First-principles data

TiSiO4 (Imm2), (110) surface, 14.6 Å film | PBEsol | surface energy: 1.29 J/m2
PbMgSSe (R3m), (11-20) surface, 6.0 Å film | MACE-MPA-0 (machine-learned potential) | surface energy: 0.42 J/m2